r2SCAN+rVV10 gives the reaction GaCl3(g) + NH2* → NH(GaCl2)* + HCl(g) (exchange with a surface group; the two bonds swap partners) at a surface Ga atom on otherwise H-covered GaN(0001) (H on three top atoms in four, a neighbouring Ga bears H, 1.05 nm² cell) (remark: the surface rearranged as it relaxed) a TS distance between the Ga and N atoms that become bonded of 1.87 angstrom, a TS distance between the Cl and H atoms that become bonded of 1.50 angstrom, a TS bond length of the N–H bond that is cleaved of 1.36 angstrom, a TS bond length of the Ga–Cl bond that is cleaved of 3.28 angstrom and a lower bound on the imaginary vibrational wavenumber of the transition state of 328 cm⁻¹.